| crystal | space group | system | functional | result |
|---|---|---|---|---|
| CuAu6Ga2 | P-62m | (10-11) surface, slab: large | DFT-r2SCAN | adsorption energy of H by r2SCAN 0.03 eV; adsorption energy of CO by r2SCAN -0.81 eV; adsorption energy of H less that of CO by r2SCAN 0.84 eV |
| Ni4InSn3 | Pmmn | (001) surface, slab: large | DFT-r2SCAN | adsorption energy of H by r2SCAN -0.68 eV; adsorption energy of CO by r2SCAN -1.80 eV; adsorption energy of H less that of CO by r2SCAN 1.12 eV |
| Cs2Au(110) slab | #136 | slab: large | DFT-r2SCAN | adsorption energy of H by r2SCAN -0.13 eV; adsorption energy of CH3 by r2SCAN 0.64 eV; adsorption energy of H less that of CH3 by r2SCAN -0.77 eV |
| Pd5In2Al(100) slab | #55 | slab: large | DFT-r2SCAN | adsorption energy of H by r2SCAN -0.28 eV; adsorption energy of S by r2SCAN -1.22 eV; adsorption energy of H less that of S by r2SCAN 0.94 eV |